Computed values

We ran transition-state theory on RPBE with r2SCAN+rVV10's prefactor on a single Re adatom on Cu(111) (remark: the same calculation in r2SCAN+rVV10 missed its lab check on barriers; only a scale, as the barrier is under 3 kT) and found that its adatom hop rate per path along the easy diffusion direction at 25 °C is 6.2e+11 s⁻¹, its adatom hop rate per path along the easy diffusion direction at 100 °C is 7.1e+11 s⁻¹, its adatom hop rate per path along the easy diffusion direction at 250 °C is 8.2e+11 s⁻¹ and its adatom hop rate per path along the easy diffusion direction at 400 °C is 8.9e+11 s⁻¹.
When a single Ag adatom on W(100) is calculated with transition-state theory on PBEsol with r2SCAN+rVV10's prefactor (remark: the same calculation in r2SCAN+rVV10 missed its lab check on barriers), the adatom hop rate per path along the easy diffusion direction at 25 °C is 5400 s⁻¹, the adatom hop rate per path along the easy diffusion direction at 100 °C is 280000 s⁻¹, the adatom hop rate per path along the easy diffusion direction at 250 °C is 2.5e+07 s⁻¹ and the adatom hop rate per path along the easy diffusion direction at 400 °C is 3e+08 s⁻¹.
When an isolated Pt adatom on a monolayer of Ru grown pseudomorphically on Pt(111) is calculated with transition-state theory on r2SCAN+rVV10 with PBEsol's prefactor (remark: not checked against measurements; the program warned about an electronic state; the slab's magnetism may be an artefact; the added element's arrangement is assumed), the adatom hop rate per path along the easy diffusion direction at 25 °C is 13000 s⁻¹, the adatom hop rate per path along the easy diffusion direction at 100 °C is 580000 s⁻¹, the adatom hop rate per path along the easy diffusion direction at 250 °C is 4.5e+07 s⁻¹ and the adatom hop rate per path along the easy diffusion direction at 400 °C is 5.1e+08 s⁻¹.
We ran transition-state theory on r2SCAN+rVV10 on an isolated Na adatom on a 1T-PtS2 monolayer (remark: this method missed its lab check on barriers; may depend on the cell and k-mesh) and found that its adatom hop rate per path along the easy diffusion direction at 25 °C is 4.5e+10 s⁻¹ and its adatom hop rate per path along the easy diffusion direction at 100 °C is 1e+11 s⁻¹.
We ran transition-state theory on r2SCAN+rVV10 on Al/Au(111) (single adatom, 3% biaxial tensile strain) (remark: not checked against measurements; the adatom is metastable, as it's lower once it enters or rearranges the surface) and found that its adatom hop rate per path along the easy diffusion direction at 25 °C is 2.6e+10 s⁻¹, its adatom hop rate per path along the easy diffusion direction at 100 °C is 7.7e+10 s⁻¹ and its adatom hop rate per path along the easy diffusion direction at 250 °C is 2.6e+11 s⁻¹.
We ran transition-state theory on PBEsol with r2SCAN+rVV10's prefactor on an Y adatom on bare GaN(10-10) (remark: the same calculation in r2SCAN+rVV10 missed its lab check on barriers; the adatom is metastable, as it's lower once it enters or rearranges the surface) and found that its adatom hop rate per path along the easy diffusion direction at 25 °C is 0.00025 s⁻¹, its adatom hop rate per path along the easy diffusion direction at 100 °C is 0.48 s⁻¹, its adatom hop rate per path along the easy diffusion direction at 250 °C is 2700 s⁻¹ and its adatom hop rate per path along the easy diffusion direction at 400 °C is 320000 s⁻¹.
We ran transition-state theory on r2SCAN+rVV10 on a lone Al adatom on 1.5% biaxially compressed Mo(110) (remark: not checked against measurements) and found that its adatom hop rate per path along the easy diffusion direction at 25 °C is 19000 s⁻¹, its adatom hop rate per path along the easy diffusion direction at 100 °C is 920000 s⁻¹, its adatom hop rate per path along the easy diffusion direction at 250 °C is 7.6e+07 s⁻¹ and its adatom hop rate per path along the easy diffusion direction at 400 °C is 8.7e+08 s⁻¹.
We ran transition-state theory on RPBE with r2SCAN+rVV10's prefactor on Sb/Ta(100) (single adatom) (remark: the same calculation in r2SCAN+rVV10 missed its lab check on barriers) and found that its adatom hop rate per path along the easy diffusion direction at 25 °C is 9.4e-18 s⁻¹, its adatom hop rate per path along the easy diffusion direction at 100 °C is 8.6e-12 s⁻¹, its adatom hop rate per path along the easy diffusion direction at 250 °C is 5.4e-05 s⁻¹ and its adatom hop rate per path along the easy diffusion direction at 400 °C is 0.32 s⁻¹.
We ran transition-state theory on r2SCAN+rVV10 on a single Ni adatom on Al(111) under 3% of biaxial compression (remark: not checked against measurements; only a scale, as the barrier is under 3 kT) and found that its adatom hop rate per path along the easy diffusion direction at 25 °C is 6.6e+11 s⁻¹, its adatom hop rate per path along the easy diffusion direction at 100 °C is 9e+11 s⁻¹, its adatom hop rate per path along the easy diffusion direction at 250 °C is 1.3e+12 s⁻¹ and its adatom hop rate per path along the easy diffusion direction at 400 °C is 1.6e+12 s⁻¹.
When a Cr adatom on bare NiAl(110) is calculated with transition-state theory on RPBE with r2SCAN+rVV10's prefactor (remark: the same calculation in r2SCAN+rVV10 missed its lab check on barriers), the adatom hop rate per path along the easy diffusion direction at 25 °C is 1.6e+08 s⁻¹, the adatom hop rate per path along the easy diffusion direction at 100 °C is 1.2e+09 s⁻¹, the adatom hop rate per path along the easy diffusion direction at 250 °C is 1.1e+10 s⁻¹ and the adatom hop rate per path along the easy diffusion direction at 400 °C is 4.1e+10 s⁻¹.
We ran transition-state theory on RPBE with r2SCAN+rVV10's prefactor on a single Cr adatom on Ag(111) (remark: the same calculation in r2SCAN+rVV10 missed its lab check on barriers; only a scale, as the barrier is under 3 kT) and found that its adatom hop rate per path along the easy diffusion direction at 25 °C is 4.1e+11 s⁻¹, its adatom hop rate per path along the easy diffusion direction at 100 °C is 5.4e+11 s⁻¹, its adatom hop rate per path along the easy diffusion direction at 250 °C is 7.4e+11 s⁻¹ and its adatom hop rate per path along the easy diffusion direction at 400 °C is 8.8e+11 s⁻¹.
When a single Mg adatom on Rh(111) is calculated with transition-state theory on PBEsol (remark: the same calculation in r2SCAN+rVV10 missed its lab check on barriers; only a scale, as the barrier is under 3 kT), the adatom hop rate per path along the easy diffusion direction at 100 °C is 1.9e+11 s⁻¹, the adatom hop rate per path along the easy diffusion direction at 250 °C is 4.1e+11 s⁻¹ and the adatom hop rate per path along the easy diffusion direction at 400 °C is 6.2e+11 s⁻¹.
We ran transition-state theory on RPBE with r2SCAN+rVV10's prefactor on the Co adatom on pseudomorphic 2 ML Pt/Ir(111) (remark: not checked against measurements; the added element's arrangement is assumed) and found that its adatom hop rate per path along the easy diffusion direction at 25 °C is 4e+09 s⁻¹, its adatom hop rate per path along the easy diffusion direction at 100 °C is 1.4e+10 s⁻¹ and its adatom hop rate per path along the easy diffusion direction at 250 °C is 6.1e+10 s⁻¹.
When an adsorbed Mg monomer on fully Cl-capped Si(111) (one Cl per topmost Si) is calculated with transition-state theory on r2SCAN+rVV10 (remark: this method missed its lab check on barriers; the adatom is metastable, as it's lower once it enters or rearranges the surface), the adatom hop rate per path along the easy diffusion direction at 25 °C is 2.2e+07 s⁻¹, the adatom hop rate per path along the easy diffusion direction at 100 °C is 2.7e+08 s⁻¹, the adatom hop rate per path along the easy diffusion direction at 250 °C is 4.7e+09 s⁻¹ and the adatom hop rate per path along the easy diffusion direction at 400 °C is 2.3e+10 s⁻¹.
We ran transition-state theory on PBEsol on a single Ta adatom on Pd(111) (remark: the same calculation in r2SCAN+rVV10 missed its lab check on barriers; the prefactor is assumed, and may be tenfold off; only a scale, as the barrier is under 3 kT) and found that its adatom hop rate per path along the easy diffusion direction at 100 °C is 6.9e+11 s⁻¹, its adatom hop rate per path along the easy diffusion direction at 250 °C is 1.9e+12 s⁻¹ and its adatom hop rate per path along the easy diffusion direction at 400 °C is 3.7e+12 s⁻¹.
We ran transition-state theory on HSE06//r2SCAN+rVV10 with r2SCAN+rVV10's prefactor on an isolated Ti atom on a WSe2 monolayer under 1.5% in-plane biaxial tensile strain (remark: the same calculation in r2SCAN+rVV10 missed its lab check on barriers) and found that its adatom hop rate per path along the easy diffusion direction at 25 °C is 3.9e+08 s⁻¹, its adatom hop rate per path along the easy diffusion direction at 100 °C is 3.4e+09 s⁻¹, its adatom hop rate per path along the easy diffusion direction at 250 °C is 3.9e+10 s⁻¹ and its adatom hop rate per path along the easy diffusion direction at 400 °C is 1.5e+11 s⁻¹.
We ran transition-state theory on HSE06//r2SCAN+rVV10 on a single Au adatom on monolayer h-BN (remark: the same calculation in r2SCAN+rVV10 missed its lab check on barriers; the prefactor is assumed, and may be tenfold off; only a scale, as the barrier is under 3 kT) and found that its adatom hop rate per path along the easy diffusion direction at 25 °C is 3.3e+12 s⁻¹, its adatom hop rate per path along the easy diffusion direction at 100 °C is 4.7e+12 s⁻¹, its adatom hop rate per path along the easy diffusion direction at 250 °C is 7.6e+12 s⁻¹ and its adatom hop rate per path along the easy diffusion direction at 400 °C is 1.1e+13 s⁻¹.
When a lone indium adatom on monolayer MoTe2 is calculated with transition-state theory on r2SCAN+rVV10 (remark: this method missed its lab check on barriers; only a scale, as the barrier is under 3 kT), the adatom hop rate per path along the easy diffusion direction at 400 °C is 1.2e+11 s⁻¹.
We ran transition-state theory on RPBE on Os/Ni(100) (single adatom) (remark: the same calculation in r2SCAN+rVV10 missed its lab check on barriers) and found that its adatom hop rate per path along the easy diffusion direction at 25 °C is 5.7e-07 s⁻¹, its adatom hop rate per path along the easy diffusion direction at 100 °C is 0.0032 s⁻¹, its adatom hop rate per path along the easy diffusion direction at 250 °C is 60 s⁻¹ and its adatom hop rate per path along the easy diffusion direction at 400 °C is 14000 s⁻¹.
When a single Ir adatom on Os(0001) is calculated with transition-state theory on RPBE with r2SCAN+rVV10's prefactor (remark: the same calculation in r2SCAN+rVV10 missed its lab check on barriers), the adatom hop rate per path along the easy diffusion direction at 25 °C is 47 s⁻¹, the adatom hop rate per path along the easy diffusion direction at 100 °C is 7000 s⁻¹, the adatom hop rate per path along the easy diffusion direction at 250 °C is 2.1e+06 s⁻¹ and the adatom hop rate per path along the easy diffusion direction at 400 °C is 4.9e+07 s⁻¹.
When a lone ruthenium adatom on monolayer MoSe2 is calculated with transition-state theory on PBEsol (remark: the same calculation in r2SCAN+rVV10 missed its lab check on barriers; the prefactor is assumed, and may be tenfold off), the adatom hop rate per path along the easy diffusion direction at 25 °C is 8.9e-08 s⁻¹, the adatom hop rate per path along the easy diffusion direction at 100 °C is 0.0011 s⁻¹, the adatom hop rate per path along the easy diffusion direction at 250 °C is 53 s⁻¹ and the adatom hop rate per path along the easy diffusion direction at 400 °C is 23000 s⁻¹.
We ran transition-state theory on rev-vdW-DF2 on a single Sn adatom on bare TiN(111), ending in Ti (remark: the same calculation in r2SCAN+rVV10 missed its lab check on barriers; the program warned about an electronic state; only a scale, as the barrier is under 3 kT) and found that its adatom hop rate per path along the easy diffusion direction at 250 °C is 1e+11 s⁻¹ and its adatom hop rate per path along the easy diffusion direction at 400 °C is 1.9e+11 s⁻¹.
We ran transition-state theory on HSE06//r2SCAN+rVV10 with r2SCAN+rVV10's prefactor on an isolated In adatom on a 1T-HfS2 monolayer (remark: the same calculation in r2SCAN+rVV10 missed its lab check on barriers; the program warned about an electronic state; may depend on the cell and k-mesh; only a scale, as the barrier is under 3 kT) and found that its adatom hop rate per path along the easy diffusion direction at 100 °C is 6.7e+10 s⁻¹, its adatom hop rate per path along the easy diffusion direction at 250 °C is 1.5e+11 s⁻¹ and its adatom hop rate per path along the easy diffusion direction at 400 °C is 2.4e+11 s⁻¹.
We ran transition-state theory on r2SCAN+rVV10 with PBEsol's prefactor on a single B adatom on Hf(0001) (remark: this method missed its lab check on barriers; the slab's magnetism may be an artefact) and found that its adatom hop rate per path along the easy diffusion direction at 25 °C is 1100 s⁻¹, its adatom hop rate per path along the easy diffusion direction at 100 °C is 110000 s⁻¹, its adatom hop rate per path along the easy diffusion direction at 250 °C is 2.2e+07 s⁻¹ and its adatom hop rate per path along the easy diffusion direction at 400 °C is 4.2e+08 s⁻¹.
When an individual nickel atom on a bare (0001)-oriented alpha-Al2O3 substrate is calculated with transition-state theory on HSE06//r2SCAN+rVV10 with r2SCAN+rVV10's prefactor (remark: the same calculation in r2SCAN+rVV10 missed its lab check on barriers; functionals disagree on its spin), the adatom hop rate per path along the easy diffusion direction at 25 °C is 1.1e+07 s⁻¹, the adatom hop rate per path along the easy diffusion direction at 100 °C is 1.5e+08 s⁻¹, the adatom hop rate per path along the easy diffusion direction at 250 °C is 2.9e+09 s⁻¹ and the adatom hop rate per path along the easy diffusion direction at 400 °C is 1.5e+10 s⁻¹.
We ran transition-state theory on PBEsol with r2SCAN+rVV10's prefactor on S/Zn(0001) (single adatom) (remark: the same calculation in r2SCAN+rVV10 missed its lab check on barriers) and found that its adatom hop rate per path along the easy diffusion direction at 25 °C is 8.2e+06 s⁻¹, its adatom hop rate per path along the easy diffusion direction at 100 °C is 1.3e+08 s⁻¹, its adatom hop rate per path along the easy diffusion direction at 250 °C is 2.8e+09 s⁻¹ and its adatom hop rate per path along the easy diffusion direction at 400 °C is 1.6e+10 s⁻¹.
We ran transition-state theory on RPBE with r2SCAN+rVV10's prefactor on a single Co adatom on Ru(0001) with Zr in a quarter of its top layer (remark: not checked against measurements; the added element's arrangement is assumed) and found that its adatom hop rate per path along the easy diffusion direction at 25 °C is 0.00034 s⁻¹, its adatom hop rate per path along the easy diffusion direction at 100 °C is 0.62 s⁻¹, its adatom hop rate per path along the easy diffusion direction at 250 °C is 3200 s⁻¹ and its adatom hop rate per path along the easy diffusion direction at 400 °C is 370000 s⁻¹.
When W/Ti(0001) (single adatom) is calculated with transition-state theory on RPBE with PBEsol's prefactor (remark: the same calculation in r2SCAN+rVV10 missed its lab check on barriers; functionals disagree on its spin), the adatom hop rate per path along the easy diffusion direction at 25 °C is 3.7e+09 s⁻¹, the adatom hop rate per path along the easy diffusion direction at 100 °C is 1.2e+10 s⁻¹ and the adatom hop rate per path along the easy diffusion direction at 250 °C is 4.9e+10 s⁻¹.